Simulation summary

1. GeSiO4 (space group Cmmm): MACE-MPA-0+D3(BJ) (machine-learned potential) volume 8.7 Å³/atom
2. PbS₂ (lead sulfide) (space group I4/mcm), +0.5% biaxial strain in the (100) plane: SevenNet-l3i5 (machine-learned potential) volume 24.4 Å³/atom
3. WSSe (space group P3̄m1), +1.2% uniaxial strain along [1-100]: PBE+D3(BJ) volume 18.7 Å³/atom
4. ordered GeS₀.₂₅Se₀.₂₅Te₀.₅ (space group Pm): rVV10 volume 27.1 Å³/atom